Computed values

Crystal, Space group, System, Method, Remark, Result
Ba₃MgNb₂O₉, P3̄m1, "La(Ba), Wyckoff position 1a (0, 0, 0)", r2SCAN with HSE06 band edges, further charges may be stable, number of unpaired electrons per defect of charge +1 0.00; number of unpaired electrons per defect of charge 0 1
Ag₂MgS₄Sn, I4̄, N(S), r2SCAN with HSE06 band edges, -, number of unpaired electrons per defect of charge 0 1; number of unpaired electrons per defect of charge -1 0.00